Calculated properties

| formula | case | functional | remark | result |
|---|---|---|---|---|
| Ta(N(CH3)2)(NH3) adsorbed on N-terminated ε-TaN(10-11) | - | optB88-vdW//rev-vdW-DF2 | the same calculation in rev-vdW-DF2 missed its lab check | energy of formation from Ta(s), CH4(g), NH3(g) and H2(g) -0.29 eV |
| Cu(C2H5)* on Cu(111) | - | optB88-vdW//rev-vdW-DF2 | the same calculation in rev-vdW-DF2 missed its lab check | ΔEf (vs. Cu(s), CH4(g), H2(g)) 2.01 eV |
| RhCp adsorbed on Rh(111) precovered with 7.9 CO per nm² | supercell area of 1.01 nm² | optB88-vdW//rev-vdW-DF2 | the same calculation in rev-vdW-DF2 missed its lab check on clean surfaces | ΔEf (vs. Rh(s), CH4(g), H2(g)) 4.70 eV; shift in adsorption energy vs. the clean surface (positive if weaker) -0.33 eV |
| O vacancy in the vicinity of the a-InGa3Zn2O8/a-Al2O3 interface | interface 2, depth 4.0 Å into a-Al2O3, first shell of 3 Al, Fermi energy at the a-InGa3Zn2O8 VBM, molecular O2 as reference | HISS | one site in one model; not checked against measurements | defect formation energy in charge state +1 2.98 eV; defect formation energy in charge state 0 6.45 eV |
| self-trapped-hole peroxide state (q = +2) in amorphous InGaZnO4 quenched at 3 K/ps | in a few-Å radius around an O site at the VB edge (original nearest neighbors Zn 1.86 Å, In 2.03 Å, In 2.10 Å), EF at the CB edge, perfect film as reference | r2SCAN | a learned potential made the glass; not checked against measurements, and a related check on crystals missed; one site in one model | formation energy in charge state +2 2.47 eV |
| Mo(NH2) adsorbed on the Mo/N-terminated (001) surface of β-Mo2N | - | optB88-vdW//rev-vdW-DF2 | the same calculation in rev-vdW-DF2 missed its lab check | ΔEf (vs. Mo(s), NH3(g), H2(g)) 0.44 eV |
| O vacancy near the interface of HfO2/SiO2 on the Si(001) substrate | 3.5 Å into the amorphous HfO2 from interface 2, the first interface of SiO2 with HfO2, at a site bonded to 3 Hf, Fermi level at the VBM of Si, against O2 molecules | r2SCAN | one site in one model; the defect moves or rebonds away from this site; a lower structure may be missing; not checked against measurements | defect formation energy in charge state +2 3.92 eV |
| NH surface species on a NiSi2(111) slab with silicon termination | - | r2SCAN+rVV10//rev-vdW-DF2 | the same calculation in rev-vdW-DF2 missed its lab check | formation energy referenced to gas-phase NH3 and H2 0.58 eV |